Calculated properties

We ran TASK on a silver substitutional on zinc (Ag(Zn)) (next to 4 Ca and 4 La) in Zn3La2Ca (space group P4/mmm) (1 out of 12) and found that its electronic DOS in a window of about ±0.4 eV centered on the Fermi energy is 0.666 states/eV per atom.
When the (11-20) ZrHfCN surface (space group P3m1) (8.0 Å thick) is calculated with BEEF-vdW, the work function is 3.69 eV.
When PdSe (palladium(II) selenide) (space group R3m) is calculated with DFT-LDA, the electronic DOS in a window of about ±0.2 eV centered on the Fermi energy is 0.479 states/eV per atom.
When PtCoFe4Ni6 (space group P1) is calculated with r2SCAN meta-GGA, the density ρ is 9.984 g/cm^3, the avg. NN distance rNN is 2.454 angstrom, the a-axis lattice constant is 4.442 angstrom, the lattice constant b is 5.561 angstrom, the length of lattice vector c is 6.190 angstrom and the avg. distance from Co to its 12 NNs is 2.514 angstrom.